With r²SCAN, we obtain for the (-1 2 1) surface of La5Sc3O12 (space group P-1, #2) a surface energy γ of 0.93 J m-2.
Calculations on the (11-20) surface of YZrWOs3 (space group P63mc, #186) with r²SCAN yield a surface energy γ of 2.51 J m-2.
With r²SCAN, we obtain for the (1 1 0) surface of Cs3AgCu2Te2S (space group Cmcm, #63) a surface energy γ of 0.19 J m-2.
Calculations on the (10-13) surface of Ho2ScHfRe6Os2 (space group P3m1, #156) with GGA-PBEsol yield a surface energy γ of 2.73 J m-2.
With r2SCAN+rVV10, we obtain for the (2 1 0) surface of ordered SnTe0.25Se0.75 (space group P213, #198) (remark: perhaps lowered by a distortion) a surface energy γ of 0.39 J m-2.
With r²SCAN, we obtain for the (110) surface of Ni8GeSi7 (space group P-1) (no spin) a surface energy γ of 1.90 J m-2.
With r²SCAN, we obtain for the (10-11) surface of MnAuSe2 (space group P63/mmc, #194) a surface energy γ of 0.39 J m-2.
Calculations on the (3 1 2) surface of ordered TiOs2Sn0.5Si0.5 (space group P4/mmm, #123) with r²SCAN yield a surface energy γ of 2.72 J m-2.
With r²SCAN, we obtain for the (1 2 3) surface of Ni5Al6 (space group Immm, #71) (non-spin-polarized) a surface energy γ of 1.73 J m-2.
Calculations on the (1 2 0) surface of PbHfO3 (lead hafnate) (space group Pbam, #55) with r²SCAN yield a surface energy γ of 0.89 J m-2.
Calculations on the (1 0 0) surface of NbO (niobium monoxide) (space group Pm-3m, #221) with r²SCAN yield a surface energy γ of 1.67 J m-2.
With r2SCAN+rVV10, we obtain for the (1 0 0) surface of Ga2AlN3 (space group Cmc21, #36) a surface energy γ of 2.21 J m-2.
Calculations on the (0 0 1) surface of Rb7Ce3EuGdS12 (space group P2, #3) with r2SCAN+rVV10 yield a surface energy γ of 0.56 J m-2.
With r²SCAN, we obtain for the (010) surface of YSeF (space group Cmcm) a surface energy γ of 0.40 J m-2.
Calculations on the (0 0 1) surface of BaLaPd4GeSi3 (space group P4/mmm, #123) with r²SCAN yield a surface energy γ of 0.81 J m-2.
With r²SCAN, we obtain for the (3 1 1) surface of Zr3NiPt2 (space group Cmcm, #63) (non-spin-polarized) a surface energy γ of 1.68 J m-2.
Calculations on the (1 1 0) surface of Y2MgPo4 (space group Pnma, #62) with r2SCAN+rVV10 yield a surface energy γ of 0.57 J m-2.
Calculations on the (110) surface of Ca3TeO6 (space group P21/c) with r²SCAN yield a surface energy γ of 1.33 J m-2.
Calculations on the (11-20) surface of ordered Ga0.25Al0.75Te (space group P3m1, #156) with r2SCAN+rVV10 yield a surface energy γ of 0.69 J m-2.
Calculations on the (100) surface of CsSrBr3 (space group Pnma) with r²SCAN yield a surface energy γ of 0.24 J m-2.
Calculations on the (11-20) surface of ArHgXe34 (space group P-6m2, #187) with r2SCAN+rVV10 yield a surface energy γ of 0.07 J m-2.
With r2SCAN+rVV10, we obtain for the (0 1 1) surface of CaY3ZnGaSe8 (space group Pmn21, #31) a surface energy γ of 0.67 J m-2.
With r²SCAN, we obtain for the (20-23) surface of ordered Hf0.5Ti0.5N (space group P63/mmc, #194) a surface energy γ of 2.09 J m-2.
Calculations on the (0 0 1) surface of SrRu2As2 (space group I4/mmm, #139) (a different cut) with r²SCAN yield a surface energy γ of 0.89 J m-2.